{"formula": "marcasite-type OsP2", "case": "at 600 K", "xc": "r2SCAN", "cubic forces at classical thermal displacements percent of harmonic": 15, "four phonon percent of heat carrying phonons scattering": 3, "tunnelling percent of conductivity": 1}
{"formula": "monoclinic W2NdKO8", "sg": "#12", "case": "at 300 K", "xc": "r2SCAN", "cubic forces at classical thermal displacements percent of harmonic": 14, "four phonon percent of heat carrying phonons scattering": 6, "tunnelling percent of conductivity": 10}
{"formula": "monoclinic Sr2CuP2O8", "sg": "#12", "case": "at 300 K", "xc": "r2SCAN", "cubic forces at classical thermal displacements percent of harmonic": 14, "four phonon percent of heat carrying phonons scattering": 14, "tunnelling percent of conductivity": 8}
{"formula": "orthorhombic AlGaInSb3", "sg": "#44", "case": "at 300 K", "xc": "r2SCAN+rVV10", "cubic forces at classical thermal displacements percent of harmonic": 18, "four phonon percent of heat carrying phonons scattering": 18, "tunnelling percent of conductivity": 0.00}
{"formula": "SrSi(BO3)2", "sg": "R-3", "case": "at 600 K", "xc": "r2SCAN", "cubic forces at classical thermal displacements percent of harmonic": 17, "four phonon percent of heat carrying phonons scattering": 11, "tunnelling percent of conductivity": 10}
{"formula": "rhombohedral NiZnF6", "sg": "#148", "case": "at 300 K", "xc": "r2SCAN+U", "cubic forces at classical thermal displacements percent of harmonic": 17, "four phonon percent of heat carrying phonons scattering": 9, "tunnelling percent of conductivity": 4}
{"formula": "hexagonal GaCa3N3", "sg": "#176", "case": "at 300 K", "xc": "r2SCAN", "cubic forces at classical thermal displacements percent of harmonic": 17, "four phonon percent of heat carrying phonons scattering": 3, "tunnelling percent of conductivity": 3}
{"formula": "FeSnF6", "sg": "P-1", "case": "at 300 K", "xc": "r2SCAN+U", "cubic forces at classical thermal displacements percent of harmonic": 20, "four phonon percent of heat carrying phonons scattering": 15, "tunnelling percent of conductivity": 11}
{"formula": "tetragonal SrGe2P2", "sg": "#105", "case": "at 600 K", "xc": "r2SCAN", "cubic forces at classical thermal displacements percent of harmonic": 26, "four phonon percent of heat carrying phonons scattering": 24, "tunnelling percent of conductivity": 33}
{"formula": "Ba2MnS3", "sg": "Pnma", "case": "at 300 K", "xc": "r2SCAN+rVV10", "cubic forces at classical thermal displacements percent of harmonic": 20, "four phonon percent of heat carrying phonons scattering": 5, "tunnelling percent of conductivity": 5}
{"formula": "monoclinic CoZnP2O7", "sg": "#14", "case": "at 300 K", "xc": "r2SCAN+U", "cubic forces at classical thermal displacements percent of harmonic": 13, "four phonon percent of heat carrying phonons scattering": 10, "tunnelling percent of conductivity": 18}
{"formula": "LaCuHf2N4", "sg": "Cmcm", "case": "at 300 K", "xc": "r2SCAN", "cubic forces at classical thermal displacements percent of harmonic": 13, "four phonon percent of heat carrying phonons scattering": 11, "tunnelling percent of conductivity": 7}
{"formula": "alpha-LaS2", "sg": "P21/c", "case": "at 600 K", "xc": "r2SCAN", "cubic forces at classical thermal displacements percent of harmonic": 25, "four phonon percent of heat carrying phonons scattering": 10, "tunnelling percent of conductivity": 14}
{"formula": "LiNdGeO4", "sg": "Pbcn", "case": "at 300 K", "xc": "r2SCAN", "cubic forces at classical thermal displacements percent of harmonic": 16, "four phonon percent of heat carrying phonons scattering": 3, "tunnelling percent of conductivity": 10}
{"formula": "t-FeLiO2", "sg": "#33", "case": "at 300 K", "xc": "r2SCAN+U", "cubic forces at classical thermal displacements percent of harmonic": 20, "four phonon percent of heat carrying phonons scattering": 5, "tunnelling percent of conductivity": 1}
{"formula": "monoclinic Sc3YO6", "sg": "#11", "case": "at 600 K", "xc": "r2SCAN", "cubic forces at classical thermal displacements percent of harmonic": 18, "four phonon percent of heat carrying phonons scattering": 8, "tunnelling percent of conductivity": 26}
{"formula": "Zn3MnTe4", "sg": "P-43m", "case": "at 600 K", "xc": "r2SCAN+rVV10", "cubic forces at classical thermal displacements percent of harmonic": 30, "four phonon percent of heat carrying phonons scattering": 36, "tunnelling percent of conductivity": 3}
{"formula": "trigonal ZrMgTeO6", "sg": "#163", "case": "at 600 K", "xc": "r2SCAN", "cubic forces at classical thermal displacements percent of harmonic": 19, "four phonon percent of heat carrying phonons scattering": 13, "tunnelling percent of conductivity": 23}
{"formula": "monoclinic AlIn2AsSe3", "sg": "#8", "case": "at 300 K", "xc": "r2SCAN+rVV10", "cubic forces at classical thermal displacements percent of harmonic": 18, "four phonon percent of heat carrying phonons scattering": 18, "tunnelling percent of conductivity": 1}
{"formula": "stannite GaZn2CuS4", "case": "at 300 K", "xc": "r2SCAN", "cubic forces at classical thermal displacements percent of harmonic": 20, "four phonon percent of heat carrying phonons scattering": 15, "tunnelling percent of conductivity": 1}
{"formula": "trigonal IrZnAsO6", "sg": "#163", "case": "at 600 K", "xc": "r2SCAN", "cubic forces at classical thermal displacements percent of harmonic": 17, "four phonon percent of heat carrying phonons scattering": 14, "tunnelling percent of conductivity": 13}
{"formula": "rhombohedral Sr3InB3O9", "sg": "#148", "case": "at 600 K", "xc": "r2SCAN", "cubic forces at classical thermal displacements percent of harmonic": 19, "four phonon percent of heat carrying phonons scattering": 21, "tunnelling percent of conductivity": 48}
{"formula": "rhombohedral B4C", "sg": "#166", "case": "at 600 K", "xc": "r2SCAN", "cubic forces at classical thermal displacements percent of harmonic": 18, "four phonon percent of heat carrying phonons scattering": 3, "tunnelling percent of conductivity": 1}
{"formula": "orthorhombic Ba2GdC2O6F3", "sg": "#60", "case": "at 600 K", "xc": "r2SCAN", "cubic forces at classical thermal displacements percent of harmonic": 20, "four phonon percent of heat carrying phonons scattering": 27, "tunnelling percent of conductivity": 45}
{"formula": "Sr2Ag2SbP", "sg": "P-6m2", "case": "at 300 K", "xc": "r2SCAN+rVV10", "cubic forces at classical thermal displacements percent of harmonic": 21, "four phonon percent of heat carrying phonons scattering": 14, "tunnelling percent of conductivity": 5}
{"formula": "monoclinic FeYBa2O5", "sg": "#14", "case": "at 300 K", "xc": "r2SCAN+U", "cubic forces at classical thermal displacements percent of harmonic": 18, "four phonon percent of heat carrying phonons scattering": 12, "tunnelling percent of conductivity": 23}
{"formula": "La2Zr2O5S2", "sg": "I4/mmm", "case": "at 600 K", "xc": "r2SCAN", "cubic forces at classical thermal displacements percent of harmonic": 21, "four phonon percent of heat carrying phonons scattering": 10, "tunnelling percent of conductivity": 10}
{"formula": "Ca2ZnPN", "sg": "P21/m", "case": "at 300 K", "xc": "r2SCAN", "cubic forces at classical thermal displacements percent of harmonic": 19, "four phonon percent of heat carrying phonons scattering": 5, "tunnelling percent of conductivity": 4}
{"formula": "cubic RhZnBa2O6", "sg": "#225", "case": "at 600 K", "xc": "r2SCAN", "cubic forces at classical thermal displacements percent of harmonic": 28, "four phonon percent of heat carrying phonons scattering": 20, "tunnelling percent of conductivity": 23}
{"formula": "InCrVF6", "sg": "P312", "case": "at 300 K", "xc": "r2SCAN+U", "cubic forces at classical thermal displacements percent of harmonic": 20, "four phonon percent of heat carrying phonons scattering": 28, "tunnelling percent of conductivity": 15}
{"formula": "CaPtTeO6", "sg": "P312", "case": "at 300 K", "xc": "r2SCAN", "cubic forces at classical thermal displacements percent of harmonic": 13, "four phonon percent of heat carrying phonons scattering": 4, "tunnelling percent of conductivity": 1}
{"formula": "orthorhombic CrPdAgO4", "sg": "#74", "case": "at 300 K", "xc": "r2SCAN+U", "cubic forces at classical thermal displacements percent of harmonic": 15, "four phonon percent of heat carrying phonons scattering": 6, "tunnelling percent of conductivity": 4}